- otherwise H-saturated Si(110), reaction SbH3(g) → SbH2* + H* (dissociative adsorption) at two bonded surface atoms (bare Si and bare Si), 1.25 nm² cell: HSE06-D3(BJ)//r²SCAN+rVV10 with a CCSD(T) cluster correction (remark: not checked against measurements) ΔE_ads before reaction (negative if bound) -0.53 eV, energy change on going from the separated reactants to the product -2.88 eV